When the band of the Si-O stretch of OH bonded to Hf and Si (one mode per cell) at the reacting site before the step (O)2HfCl2* + H2O → (O)2HfCl(OH)* + HCl (earlier: HfCl4 binds at O-H and loses Cl as HCl, then the grafted group loses Cl as HCl to another O-H) on amorphous SiO2 with 4.1 OH per nm² (1.5 nm² cell) is calculated with rev-vdW-DF2 (remark: such values missed their lab check in r2SCAN+rVV10; one small patch, and a learned potential made the glass), the harmonic frequency is 780 cm^-1.
We ran HISS on near-interface oxygen vacancy in a-HfO₂/a-In₂O₃ (interface 1, depth 4.1 Å into a-HfO₂, 4 hafnium neighbors) (remark: one site in one model; shallow levels aren't counted; the defect moves or rebonds away from this site; a lower structure may be missing) and found that its stable charge q between the valence and conduction band edges of a-In₂O₃ is 2 e.
When a complex of an In substitutional on Hf and a Si substitutional on Hf in m-HfO₂ (charge 0, spin 1/2, about C1 symmetry, nucleus: Si with 5 O at 1.67 to 1.84 Å, part of the defect, 1.73 Å from the atom with the most spin) is calculated with HSE (remark: a lower, rearranged state exists; the isotropic part lacks core polarization), the ²⁹Si principal hyperfine coupling constant (smallest in magnitude) is 19.5 MHz, the ²⁹Si hyperfine parameter A_2 (principal values ordered by magnitude) is 20.6 MHz and the ²⁹Si HF tensor principal value A_ii (largest in magnitude) is 21.2 MHz.
When an O atom (bonded to 2 In and 1 Ga; 2.83 Å from the defect) at interstitial H (charge -1; as H on metal; nearest metals In at 1.8 Å, In at 2.1 Å, Zn at 3.0 Å, In at 3.1 Å and In at 3.4 Å) in amorphous InGaZnO_x (In/Ga/Zn molar ratio 4/1/1) is calculated with LAK on r²SCAN geometries (remark: such values missed their lab check; a learned potential made the glass; usually not the lowest form at this charge), the ¹⁷O NMR quadrupolar coupling parameter C_Q is 3.97 MHz.
We ran B3LYP-D4/C-PCM on the intermediate in the aqueous cleavage of the Ge-Ge bond of GeH2(OH)-GeH3 (a cluster model of germanium) by water (helped by H3PO4) (3 further explicit waters, etchant at 1 mol/L, direct path with no adduct; at this point: with the bond broken and a new group on the center) and found that its germanium–germanium separation along the bond to the leaving group is 4.169 Å.
We ran r²SCAN+rVV10 on rutile-phase TiO₂ doped substitutionally with 1 Sc in place of Ti and interstitially with 1 Li per 16 formula units (lowest in energy of the arrangements tried, cell shape and volume relaxed, space group P1) (remark: not checked against measurements; the rutile cell can't hold a distortion that may lower it) and found that its theoretical energy band gap is 2.32 eV.
When a Zn atom (bonded to 3 O and 1 H; to 4 O without the defect; 1.77 Å from the defect) at an O vacancy with one H 2.9 Å away (charge -1; as H on metal; the missing O was bonded to 4 Zn; the metals nearest to the vacant site are Zn at 1.5 Å, Zn at 1.6 Å, Zn at 1.8 Å, Zn at 2.3 Å and Zn at 3.2 Å) in a-In-Zn-O (cation ratio In:Zn = 1:2) is calculated with r²SCAN (remark: such values missed their lab check; a learned potential made the glass; it may ionize in a larger cell; metals trap two of the electrons, and in HSE06 such forms are almost never as stable as charge +1), the ⁶⁷Zn C_Q is 11.8 MHz and the electric field gradient asymmetry parameter is 0.32.
We ran r²SCAN+rVV10//rev-vdW-DF2 on PH* → H* + P* on Pt(111) (remark: not checked against measurements) and found that its reaction energy E_rxn, non-interacting separate adsorbates is -0.43 eV.
We ran r²SCAN ΔSCF on an O atom (neighbours In at 2.01 Å (which has 5 O), In at 2.02 Å (6 O), In at 2.08 Å (6 O); 2.73 Å from the defect) at interstitial H (charge -1; as H on metal; nearest metals In at 1.9 Å, In at 1.9 Å, In at 3.1 Å, In at 3.3 Å and Zn at 3.4 Å) in a-In-Zn-O (cation ratio In:Zn = 5:1) (remark: not checked against measurements; a learned potential made the glass; usually not the lowest form at this charge; without the cell's charged background, about 0.2 eV higher per unit of positive charge) and found that its O 1s core-level binding energy shift relative to the O average in the defect-free film is -0.63 eV.
We ran r²SCAN on an O atom (bonded to 3 Ga; 2.72 Å from the defect) at an O vacancy holding one H (charge +1; as H on metal; the missing O was bonded to 3 Ga; nearest metals Ga at 1.6 Å, Ga at 1.9 Å, Ga at 3.0 Å, Ga at 3.2 Å and Ga at 3.6 Å) in amorphous Ga-Zn oxide (Ga:Zn = 5:1) (remark: not checked against measurements; a learned potential made the glass; includes a lasting rearrangement of the glass; without the cell's charged background, about 0.2 eV higher per unit of positive charge; with the core hole its sign may differ) and found that its ΔE_B(O 1s, initial state) with respect to the pristine-film O average is 1.34 eV and its initial-state oxygen 1s core-electron binding energy minus that of the same atom without the defect is 0.10 eV.
When the etch reaction SnF4(s) + CF3COOH(g) → SnF3(CF3COO)(g) + HF(g) of periodic bulk crystal of SnF₄ in I4/mmm is calculated with RPBE//r²SCAN+rVV10 (remark: only r2SCAN+rVV10 has a lab check's verdict), the net reaction energy per atom removed is 0.41 eV.
When an F atom (bonded to 3 Pd of the surface) of reacted NF3 (split into F2N (on Pd) and F (on Pd)) on bare Pd(111) slab (0.95 nm⁻² coverage) is calculated with r²SCAN+rVV10 (remark: other products may be lower), the shortest adsorbate–surface F–Pd distance is 2.20 Å, the d_max(F–Pd_surf) is 2.26 Å and the Δz above the uppermost heavy atom of the adsorbate-free surface is 1.5 Å.
We ran HSE06-D3(BJ)//r²SCAN+rVV10 on the etch step (*Si)(*SiH)2SiH + F(g) → (*Si)(*SiH)2Si• + HF(g) (F• taking H) on Si(110), with one H on each top Si atom (1.25 nm² cell) (remark: this method missed its lab check on barriers; a lower path may exist; no saddle was found; semilocal DFT tends to lower or remove radicals' barriers) and found that its ΔE_overall (maximum of later-state minus earlier-state energy, incl. desorption) is 0.18 eV.
We ran r²SCAN+rVV10 on the reaction 1/2 F2(g) → F(surface) on Cu(100) + 11.8 F/nm² (adsorbed on the bare surface) (lateral cell area of 1.01 nm²) (remark: this method missed its lab check; a rebuilt layer, which a real surface needn't reach) and found that its average reaction energy from zero to this coverage is -3.12 eV and its mean reaction energy between 7.9 nm⁻² and this coverage is -2.86 eV.
When an m-ZrO₂ (-111) slab in vacuum (P21/c, 3 cation layers) (adsorbate density 4 H₂O/44 Å² on each face) is calculated with PBEsol on r²SCAN+rVV10 geometries (remark: not checked against measurements; some molecules are loosely bound and turn easily; sensitive to the arrangement of H), the absolute vacuum-level difference between the two surfaces is 0.04 eV.
When a free-standing wurtzite (P6_3mc) ZnO(0001) slab with 6 cation layers (2×2 supercell, 3 OH⁻ adsorbed on the positive surface and as many H⁺ on the negative surface per 36 Å² cell) is calculated with PBEsol on r²SCAN+rVV10 geometries (remark: not checked against measurements; unsure, as the film's gap is nearly or fully closed in r2SCAN+rVV10; includes the effect of the field from its faces' net charge; the bare film is only metastable), the energy of reaction of the pristine film with H₂O, per charge pair formed on its faces (negative if exothermic) is -1.364 eV.
We ran RPBE on O diffusing along a symmetric Σ5 (310)[001] tilt boundary in BCC tungsten (remark: the same calculation in r2SCAN missed its lab check) and found that its segregation energy relative to the most stable site in bulk W (negative = favourable) is -2.52 eV.
When an O atom (bonded to 1 In and 3 Zn; 3.47 Å from the defect) at an O vacancy holding one H (charge -1; as H on metal; the missing O was bonded to 2 Ga and 1 Zn; nearest metals Ga at 1.4 Å, Zn at 1.9 Å, Ga at 2.3 Å, Ga at 3.0 Å and Zn at 3.4 Å) in amorphous form of InGaZnO₄ is calculated with r²SCAN (remark: not checked against measurements; a learned potential made the glass; it may ionize in a larger cell; metals trap two of the electrons, and in HSE06 such forms are almost never as stable as charge +1; without the cell's charged background, about 0.2 eV higher per unit of positive charge; with the core hole its sign may differ), the ΔE_B(O 1s, initial state) with respect to the pristine-film O average is 0.04 eV and the initial-state oxygen 1s core-electron binding energy minus that of the same atom without the defect is -0.29 eV.
We ran r²SCAN+rVV10 on the reaction Si-N + H2 → Si-H + H-N of one molecule with one Si-N bond in amorphous Hf2Si2O5N2 (at one 1.71 Å bond picked for a low transition state, with the attacked Si bonded to 2 O and 2 N, and the leaving N to 1 Si and 3 Hf at angles of 84°, 123° and 134° to the bond) (remark: a learned potential made the glass; other bonds change too; the attacked bond doesn't fully break) and found that its ZPE correction to the reaction energy (from the gas-phase molecule and pristine glass) is 0.24 eV.
We ran r²SCAN on a freestanding (11-20) thin film (t = 0.4 nm) of Al₃Ni₂ in P-3m1 (2-layer slab) (remark: not checked against measurements) and found that its energy ΔE above the bulk crystalline phase (T = 0 K) is 0.790 eV atom⁻¹ and its energy relative to bulk, normalised to the nominal surface area (T = 0 K) is 1.88 J m-2.
We ran HSE on Os on Ga's site in β-Ga2O3 in C2/m (on the Ga site with 6 O neighbours at a mean 2.00 Å, net spin 3 μB at charge +2 and 2 μB at charge +1) and found that its charge-state transition level (+2/+1) referenced to the VBM is 1.88 eV and its charge-state transition level (+2/+1) under the CBM is 2.33 eV.
When the aqueous conversion of [Hf(C4H5NO4)(OH)2(H2O)3] (dodecahedral, singlet, ligand bound by 1 amine N and 2 carboxyl O) to [Hf(C4H5NO4)(OH)2(H2O)] (octahedral, singlet, ligand bound by 1 amine N and 2 carboxyl O) (balanced by liquid water; ligand, in any protonation state: iminodiacetate) is calculated with r²SCAN-D4/SMD//B3LYP-D4 with no outer waters (remark: not checked against measurements), the standard Gibbs free energy change at 25 °C is -10.6 kJ mol⁻¹.
We ran r²SCAN on Rh diffusing by the vacancy mechanism in Mo₃Si in Pm-3n (Mo-site substitutional–vacancy pair, vacancy also on the Mo site) and found that its Q_Bader(Rh), lowest-energy state is -0.61 e, its magnetic moment of the rhodium atom in the minimum-energy configuration is 0 Bohr magnetons, its relaxation volume in the lowest-energy state is -7.6 Å^3, its closest Rh-Si contact in the lowest-energy structure is 2.54 Å and its closest Rh-Mo contact in the lowest-energy structure is 2.62 Å.
When a Zn atom (bonded to 4 O at 2.00 to 2.05 Å; bonded to the added O; 5.9 Å into the amorphous InGa3Zn2O8 from the interface) at interstitial O (charge -2; 6.5 Å into the amorphous InGa3Zn2O8 from the interface) in a stack of amorphous Al₂O₃/amorphous InGa₃Zn₂O₈ heterostructure is calculated with HSE (remark: one small model of the interface; includes a wider rearrangement of the stack; atoms move off their sites), the Zn IAO charge (ground state) is 1.53 e.